We ran PBE0-D3(BJ) on the gas-phase reaction MgCp2(NH3) → MgCp2 + NH3 and found that its Mg-N distance to the leaving ligand in the reactant is 2.183 Å, its total Wiberg-Mayer bond order to the leaving ligand is 0.20, its relaxed force constant of the bond that breaks is 63 N/m, its Bader charge on the leaving ligand in the reactant is 0.00 e and its electronic dissociation energy to unrelaxed fragments is 95 kJ/mol.

We ran PBE0-D3(BJ) on the gas-phase reaction MgCp2(py) → MgCp2 + pyridine (py: pyridine) and found that its Mg-N distance to the leaving ligand in the reactant is 2.209 Å, its total Wiberg-Mayer bond order to the leaving ligand is 0.16, its relaxed force constant of the bond that breaks is 56 N/m, its Bader charge on the leaving ligand in the reactant is -0.01 e and its electronic dissociation energy to unrelaxed fragments is 89 kJ/mol.

We ran PBE0-D3(BJ) on the gas-phase reaction MgCp(NEt2) → MgCp + NEt2 and found that its Mg-N distance to the leaving ligand in the reactant is 1.910 Å, its total Wiberg-Mayer bond order to the leaving ligand is 0.42, its relaxed force constant of the bond that breaks is 248 N/m, its Bader charge on the leaving ligand in the reactant is -0.85 e and its electronic dissociation energy to unrelaxed fragments is 287 kJ/mol.

When the gas-phase reaction MgCp(NCO) → MgCp + NCO is calculated with PBE0-D3(BJ), the Mg-N distance to the leaving ligand in the reactant is 1.881 Å, the total Wiberg-Mayer bond order to the leaving ligand is 0.32, the relaxed force constant of the bond that breaks is 264 N/m, the Bader charge on the leaving ligand in the reactant is -0.89 e and the electronic dissociation energy to unrelaxed fragments is 473 kJ/mol.

We ran PBE0-D3(BJ) on the gas-phase reaction MgCp2(NH2Me) → MgCp2 + MeNH2 and found that its Mg-N distance to the leaving ligand in the reactant is 2.125 Å, its total Wiberg-Mayer bond order to the leaving ligand is 0.20, its relaxed force constant of the bond that breaks is 97 N/m, its Bader charge on the leaving ligand in the reactant is -0.02 e and its electronic dissociation energy to unrelaxed fragments is 147 kJ/mol.

When the gas-phase reaction Mg(NHMe)2 → Mg(NHMe) + NHMe is calculated with PBE0-D3(BJ), the Mg-N distance to the leaving ligand in the reactant is 1.890 Å, the total Wiberg-Mayer bond order to the leaving ligand is 0.42, the relaxed force constant of the bond that breaks is 271 N/m, the Bader charge on the leaving ligand in the reactant is -0.84 e and the electronic dissociation energy to unrelaxed fragments is 299 kJ/mol.

We ran PBE0-D3(BJ) on the gas-phase reaction Mg(NEtMe)2 → Mg(NEtMe) + NEtMe and found that its Mg-N distance to the leaving ligand in the reactant is 1.905 Å, its total Wiberg-Mayer bond order to the leaving ligand is 0.38, its relaxed force constant of the bond that breaks is 253 N/m, its Bader charge on the leaving ligand in the reactant is -0.84 e and its electronic dissociation energy to unrelaxed fragments is 285 kJ/mol.